La4SnSb2 in I-42d, In substituting for Sn, 1 in 4 by PBEsol → density of states N(E) averaged over approximately E<sub>F</sub> ± 0.4 eV 0.866 states/eV per atom
Mg2HfPd9 in P4/mmm, Zn substituting for Mg, 1 in 4 by HSE06 → density of states N(E) averaged over approximately E<sub>F</sub> ± 0.4 eV 0.537 states/eV per atom
alpha-tungsten diphosphide, S replacing P (SP) (8-fold site), substituted fraction x = 1/24 by r2SCAN+SOC → density of states N(E) averaged over approximately E<sub>F</sub> ± 0.4 eV 0.298 states/eV per atom
Al<sub>3</sub>Cu<sub>2</sub>Ir in P4/mmm, #123, neutral Al-on-Ir antisite (AlIr), 24-atom host supercell by HSE06 → density of states N(E) averaged over approximately E<sub>F</sub> ± 0.4 eV 0.221 states/eV per atom
SnW<sub>3</sub>S<sub>7</sub>Se in P3m1, #156 by rVV10 → density of states N(E) averaged over approximately E<sub>F</sub> ± 0.4 eV 0.082 states/eV per atom
Mo<sub>3</sub>WTaN<sub>5</sub> in P3m1, #156 by PBEsol → density of states N(E) averaged over approximately E<sub>F</sub> ± 0.4 eV 0.488 states/eV per atom
NiIn2Te4 in I-4, Pt substituting for Ni, 1 in 5 by AM05 → density of states N(E) averaged over approximately E<sub>F</sub> ± 0.4 eV 0.713 states/eV per atom
ordered Hf<sub>1.5</sub>Zr<sub>0.5</sub>N in C2/m, #12, neutral N vacancy (VN) (next to 5 Hf and 1 Zr), 36-atom host supercell by PBEsol → density of states N(E) averaged over approximately E<sub>F</sub> ± 0.4 eV 0.673 states/eV per atom
Zn<sub>4</sub>Ni<sub>2</sub>Sc<sub>5</sub>Y in C2/m, #12 by r2SCAN → density of states N(E) averaged over approximately E<sub>F</sub> ± 0.4 eV 0.648 states/eV per atom, Voigt–Reuss–Hill shear modulus 43.17 GPa, Young's modulus (Voigt–Reuss–Hill average) 111.2 GPa, energy of mixing ΔE<sub>mix</sub> (reference states: Sc<sub>3</sub>NiZn<sub>2</sub> and Y<sub>3</sub>NiZn<sub>2</sub>, both in space group Cmmm) 10.40 meV per atom, ν<sub>H</sub> 0.288, longitudinal acoustic velocity (polycrystalline average) 5.224 km s⁻¹
Al<sub>3</sub>Ga<sub>4</sub>CuLa<sub>2</sub> in C222, #21 by HISS → density of states N(E) averaged over approximately E<sub>F</sub> ± 0.4 eV 0.217 states/eV per atom
Al<sub>3</sub>Rh<sub>3</sub>Ir<sub>2</sub>CoTi<sub>3</sub> in Imm2, #44 by optB88-vdW → density of states N(E) averaged over approximately E<sub>F</sub> ± 0.4 eV 0.455 states/eV per atom
La<sub>4</sub>AsTe<sub>3</sub> in Cmmm, #65 by HSE06 → density of states N(E) averaged over approximately E<sub>F</sub> ± 0.4 eV 0.421 states/eV per atom
GST124 in R-3m, #166, I replacing Te (ITe) (next to 3 Ge and 3 Te), ε<sub>biaxial</sub> = +1.5%, strain plane (0001) in the ordered-cell basis, I doping level 6.25% by PBEsol → density of states N(E) averaged over approximately E<sub>F</sub> ± 0.4 eV 0.435 states/eV per atom
Ti2MoAl5 in P4/mmm, neutral Mo vacancy, 32-atom cell by TM → density of states N(E) averaged over approximately E<sub>F</sub> ± 0.4 eV 0.649 states/eV per atom
MoVN<sub>2</sub> in P-6m2, #187 by PBEsol → density of states N(E) averaged over approximately E<sub>F</sub> ± 0.4 eV 0.443 states/eV per atom
CoRh<sub>3</sub>La<sub>8</sub> in R-3m, #166, neutral La vacancy (VLa) (next to 3 Rh), 24-atom host supercell by HSE06 → density of states N(E) averaged over approximately E<sub>F</sub> ± 0.4 eV 0.745 states/eV per atom
TaIrSi in Pnma, Bi substituting for Ir, 1 in 8 by PBEsol → density of states N(E) averaged over approximately E<sub>F</sub> ± 0.4 eV 0.445 states/eV per atom
ZrGa2-type Al<sub>2</sub>Ti, Ag replacing Ti (AgTi), 5.56% Ag substitution by r2SCAN → density of states N(E) averaged over approximately E<sub>F</sub> ± 0.4 eV 0.444 states/eV per atom
Zn<sub>3</sub>Ir<sub>4</sub>Si in I4/mmm, #139, neutral Ir-on-Zn antisite (IrZn) (14-fold site), 32-atom host supercell by optPBE-vdW → density of states N(E) averaged over approximately E<sub>F</sub> ± 0.4 eV 0.350 states/eV per atom
Sc2FePt in Fm-3m, Ni substituting for Fe, 1 in 8 by LDA → density of states N(E) averaged over approximately E<sub>F</sub> ± 0.4 eV 0.579 states/eV per atom
L10 CuAu in P4/mmm, #123 by PBEsol+D3 → density of states N(E) averaged over approximately E<sub>F</sub> ± 0.4 eV 0.286 states/eV per atom
TaYGe in I4/mmm, #139 by r2SCAN+SOC → density of states N(E) averaged over approximately E<sub>F</sub> ± 0.4 eV 0.809 states/eV per atom
InZr<sub>6</sub>C in R-3, #148, B replacing C (BC), substituted fraction x = 1/4 by vdW-DF2 (remark: doubtful: the average over energy may be far from the value at the Fermi level itself, and can even change the other way) → density of states N(E) averaged over approximately E<sub>F</sub> ± 0.4 eV 1.027 states/eV per atom
epsilon-dititanium nitride in P4<sub>2</sub>/mnm, #136, W replacing Ti (WTi), substituted fraction x = 1/16 by r2SCAN → density of states N(E) averaged over approximately E<sub>F</sub> ± 0.4 eV 0.465 states/eV per atom